Calculated properties

r2SCAN meta-GGA run on Ba2Mg12Al5 (R-3m), paired Al-on-Mg and Mg-on-Al antisites, charge: 0 finished: energy to exchange two nearby atoms = -0.21 eV
r2SCAN meta-GGA run on LaSn (Cmcm), neutral La vacancy, La-rich finished: formation energy = 2.94 eV